oxide argyrodite Li₆PO₅Br, neutral vacancy on the Br sublattice, 52-site supercell, all Δμ = 0 relative to the elemental phases / r2SCAN meta-GGA / E_f: 4.69 eV